DFT results

the tetragonal polymorph of Hf0.5Zr0.5O2 (P42/nmc) with 12.5% of its cation sites taken by Sc and 12.5% by Ta (stress-free, one quasi-random Hf12Zr12Sc4Ta4O64 cell) was studied in r2SCAN+rVV10, where its average AIM (Bader) charge of Sc equals 2.14 e, its average AIM (Bader) charge of Hf equals 2.74 e, its average AIM (Bader) charge of Zr equals 2.69 e, its average AIM (Bader) charge of Ta equals 3.02 e and its average AIM (Bader) charge of O equals -1.34 e.
Within r2SCAN+rVV10, polar orthorhombic (Pca21) HfO2 with Sc on 6.25% of the cation sites and compensating vacancies on 1.56% of the O sites ((001) film at -3% biaxial strain, one quasi-random Hf30Sc2O63 cell) is found to have an average AIM (Bader) charge of Sc of 2.10 e, an average AIM (Bader) charge of Hf of 2.72 e and an average AIM (Bader) charge of O of -1.36 e.
Within r2SCAN+rVV10, the tetragonal polymorph of Hf0.5Zr0.5O2 (P42/nmc) with 6.25% of its cation sites taken by Sc and 6.25% by Ta (stress-free, one quasi-random Hf14Zr14Sc2Ta2O64 cell) is found to have an average AIM (Bader) charge of Sc of 2.14 e, an average AIM (Bader) charge of Hf of 2.74 e, an average AIM (Bader) charge of Zr of 2.70 e, an average AIM (Bader) charge of Ta of 3.03 e and an average AIM (Bader) charge of O of -1.35 e.
polar orthorhombic (Pca21) ZrO2 with Sc on 6.25% of the cation sites and compensating vacancies on 1.56% of the O sites ((111) film at +2% biaxial strain, one quasi-random Zr30Sc2O63 cell) was studied in r2SCAN+rVV10, where its average AIM (Bader) charge of Sc equals 2.12 e, its average AIM (Bader) charge of Zr equals 2.69 e and its average AIM (Bader) charge of O equals -1.35 e.
Within r2SCAN+rVV10, Sc,Ta co-doped antipolar orthorhombic Pbca HfO2 with 3.12% Sc and 3.12% Ta on the cation sites (stress-free, one quasi-random Hf30ScTaO64 cell) is found to have an average AIM (Bader) charge of Sc of 2.14 e, an average AIM (Bader) charge of Hf of 2.73 e, an average AIM (Bader) charge of Ta of 3.04 e and an average AIM (Bader) charge of O of -1.36 e.
Sc-doped tetragonal (P42/nmc) HfO2 with Sc on 12.5% of cation sites and compensating vacancies on 3.12% of O sites (clamped to the polar phase's (111) plane at +2% biaxial strain, in its own lowest orientation, one quasi-random Hf28Sc4O62 cell) was studied in r2SCAN+rVV10 (remark: the tetragonal cell is distorted, and is tetragonal only on average), where its average AIM (Bader) charge of Sc equals 2.12 e, its average AIM (Bader) charge of Hf equals 2.73 e and its average AIM (Bader) charge of O equals -1.37 e.
Within r2SCAN+rVV10, Pbca-phase ZrO2:Sc (Sc on 6.25% of cation sites) with compensating vacancies on 1.56% and further uncompensated vacancies on 1.56% of O sites (stress-free, one quasi-random Zr30Sc2O62 cell) is found to have an average AIM (Bader) charge of Sc of 2.11 e, an average AIM (Bader) charge of Zr of 2.65 e and an average AIM (Bader) charge of O of -1.35 e.
Sc-doped tetragonal (P42/nmc) Hf0.5Zr0.5O2 with Sc on 6.25% of cation sites and compensating vacancies on 1.56% of O sites (stress-free, one quasi-random Hf15Zr15Sc2O63 cell) was studied in r2SCAN+rVV10, where its average AIM (Bader) charge of Sc equals 2.13 e, its average AIM (Bader) charge of Hf equals 2.73 e, its average AIM (Bader) charge of Zr equals 2.70 e and its average AIM (Bader) charge of O equals -1.36 e.
cation-anion co-doped m-HfO2 (P21/c), Sc on 3.12% of cation sites, H on 1.56% of anion sites (stress-free, one quasi-random Hf31ScO63H cell) was studied in r2SCAN+rVV10, where its average AIM (Bader) charge of Sc equals 2.11 e, its average AIM (Bader) charge of Hf equals 2.72 e, its average AIM (Bader) charge of O equals -1.36 e and its average AIM (Bader) charge of H equals -0.63 e.
antipolar orthorhombic (Pbca) HfO2 with Sc on 6.25% of the cation sites and Ta on 6.25% of the cation sites (stress-free, one quasi-random Hf28Sc2Ta2O64 cell) was studied in r2SCAN+rVV10, where its average AIM (Bader) charge of Sc equals 2.14 e, its average AIM (Bader) charge of Hf equals 2.73 e, its average AIM (Bader) charge of Ta equals 3.05 e and its average AIM (Bader) charge of O equals -1.36 e.
Within r2SCAN+rVV10, the tetragonal polymorph of Hf0.5Zr0.5O2 (P42/nmc) with 3.12% of its cation sites taken by Sc and 3.12% by P (stress-free, one quasi-random Hf15Zr15ScPO64 cell) is found to have an average AIM (Bader) charge of Sc of 2.14 e, an average AIM (Bader) charge of Hf of 2.74 e, an average AIM (Bader) charge of Zr of 2.70 e, an average AIM (Bader) charge of P of 3.86 e and an average AIM (Bader) charge of O of -1.37 e.
Within r2SCAN+rVV10, polar orthorhombic (Pca21) HfO2 with Sc on 18.8% of the cation sites and compensating vacancies on 4.69% of the O sites (stress-free, one quasi-random Hf26Sc6O61 cell) (remark: the polar phase is strongly distorted; a more distorted form of the stress-free polar phase is lower) is found to have an average AIM (Bader) charge of Sc of 2.12 e, an average AIM (Bader) charge of Hf of 2.72 e and an average AIM (Bader) charge of O of -1.37 e.
monoclinic (P21/c) HfO2 with Sc on 6.25% of the cation sites, compensating vacancies on 1.56% of the O sites and uncompensated vacancies on 3.12% of the O sites (stress-free, one quasi-random Hf30Sc2O61 cell) was studied in r2SCAN+rVV10, where its average AIM (Bader) charge of Sc equals 2.11 e, its average AIM (Bader) charge of Hf equals 2.63 e and its average AIM (Bader) charge of O equals -1.36 e.
Within r2SCAN+rVV10, (Sc,Nb)-codoped HfO2 in the non-polar Pbcn phase, with Sc on 3.12% and Nb on 3.12% of cation sites (stress-free, one quasi-random Hf30ScNbO64 cell) is found to have an average AIM (Bader) charge of Sc of 2.15 e, an average AIM (Bader) charge of Hf of 2.74 e, an average AIM (Bader) charge of Nb of 2.91 e and an average AIM (Bader) charge of O of -1.36 e.
Within r2SCAN+rVV10, polar orthorhombic ZrO2 (space group Pca2_1) with 3.12% of the cations replaced by Sc and 1.56% of the anions replaced by Cl (stress-free, one quasi-random Zr31ScO63Cl cell) is found to have an average AIM (Bader) charge of Sc of 2.07 e, an average AIM (Bader) charge of Zr of 2.69 e, an average AIM (Bader) charge of O of -1.34 e and an average AIM (Bader) charge of Cl of -0.69 e.
Within r2SCAN+rVV10, antipolar orthorhombic (Pbca) HfO2 with Sc on 6.25% of the cation sites and F on 3.12% of the anion sites (stress-free, one quasi-random Hf30Sc2O62F2 cell) is found to have an average AIM (Bader) charge of Sc of 2.14 e, an average AIM (Bader) charge of Hf of 2.73 e, an average AIM (Bader) charge of O of -1.36 e and an average AIM (Bader) charge of F of -0.82 e.
monoclinic (P21/c) ZrO2 with Sc on 3.12% of the cation sites and Nb on 3.12% of the cation sites (stress-free, one quasi-random Zr30ScNbO64 cell) was studied in r2SCAN+rVV10, where its average AIM (Bader) charge of Sc equals 2.13 e, its average AIM (Bader) charge of Zr equals 2.68 e, its average AIM (Bader) charge of Nb equals 2.88 e and its average AIM (Bader) charge of O equals -1.34 e.
polar orthorhombic (Pca21) Hf0.5Zr0.5O2 with Sc on 12.5% of the cation sites and compensating vacancies on 3.12% of the O sites (stress-free, one quasi-random Hf14Zr14Sc4O62 cell) was studied in r2SCAN+rVV10, where its average AIM (Bader) charge of Sc equals 2.12 e, its average AIM (Bader) charge of Hf equals 2.72 e, its average AIM (Bader) charge of Zr equals 2.68 e and its average AIM (Bader) charge of O equals -1.36 e.
the zinc blende phase of Ga0.75Sc0.25N with 4.17% of the cations and 4.17% of the N atoms removed to form compensating vacancies (stress-free, one quasi-random Ga34Sc12N46 cell) was studied in r2SCAN+rVV10, where its average AIM (Bader) charge of Sc equals 1.88 e, its average AIM (Bader) charge of Ga equals 1.61 e and its average AIM (Bader) charge of N equals -1.68 e.
Within r2SCAN+rVV10, Sc-substituted m-phase Hf0.75Zr0.25O2 (P21/c) with a Sc cation fraction of 6.25% and a compensating O-vacancy fraction of 1.56% (stress-free, one quasi-random Hf23Zr7Sc2O63 cell) is found to have an average AIM (Bader) charge of Sc of 2.11 e, an average AIM (Bader) charge of Hf of 2.72 e, an average AIM (Bader) charge of Zr of 2.68 e and an average AIM (Bader) charge of O of -1.36 e.
Within r2SCAN+rVV10, antipolar orthorhombic (Pbca) ZrO2 with Sc on 6.25% of the cation sites and Nb on 6.25% of the cation sites (stress-free, one quasi-random Zr28Sc2Nb2O64 cell) is found to have an average AIM (Bader) charge of Sc of 2.14 e, an average AIM (Bader) charge of Zr of 2.69 e, an average AIM (Bader) charge of Nb of 2.88 e and an average AIM (Bader) charge of O of -1.33 e.
Sc:HfO2 in the non-polar Pbcn phase, with Sc on 6.25% of cation sites and compensating V_O on 1.56% of O sites (stress-free, one quasi-random Hf30Sc2O63 cell) was studied in r2SCAN+rVV10, where its average AIM (Bader) charge of Sc equals 2.12 e, its average AIM (Bader) charge of Hf equals 2.73 e and its average AIM (Bader) charge of O equals -1.37 e.
Within r2SCAN+rVV10, (Sc,Ta)-codoped ZrO2 in the non-polar Pbcn phase, with Sc on 6.25% and Ta on 6.25% of cation sites (stress-free, one quasi-random Zr28Sc2Ta2O64 cell) is found to have an average AIM (Bader) charge of Sc of 2.14 e, an average AIM (Bader) charge of Zr of 2.70 e, an average AIM (Bader) charge of Ta of 3.05 e and an average AIM (Bader) charge of O of -1.34 e.
Within r2SCAN+rVV10, P21/c ZrO2 with 3.12% of the cations replaced by Sc and 3.12% by V (stress-free, one quasi-random Zr30ScVO64 cell) is found to have an average AIM (Bader) charge of Sc of 2.13 e, an average AIM (Bader) charge of Zr of 2.68 e, an average AIM (Bader) charge of V of 2.36 e and an average AIM (Bader) charge of O of -1.33 e.
Within r2SCAN+rVV10, (Sc,Nb)-codoped HfO2 in the non-polar Pbcn phase, with Sc on 12.5% and Nb on 12.5% of cation sites (stress-free, one quasi-random Hf24Sc4Nb4O64 cell) is found to have an average AIM (Bader) charge of Sc of 2.14 e, an average AIM (Bader) charge of Hf of 2.74 e, an average AIM (Bader) charge of Nb of 2.90 e and an average AIM (Bader) charge of O of -1.34 e.
the tetragonal polymorph of ZrO2 (P42/nmc) with 12.5% of its cation sites taken by Sc and 12.5% by Nb (stress-free, one quasi-random Zr24Sc4Nb4O64 cell) was studied in r2SCAN+rVV10, where its average AIM (Bader) charge of Sc equals 2.14 e, its average AIM (Bader) charge of Zr equals 2.70 e, its average AIM (Bader) charge of Nb equals 2.85 e and its average AIM (Bader) charge of O equals -1.32 e.